Calculated properties

crystal; space group; functional; remark; E_form [eV/atom]
tetragonal Sc5RhPd4; #123; LAK; doubtful: it includes the strain energy of another functional's geometry; -0.85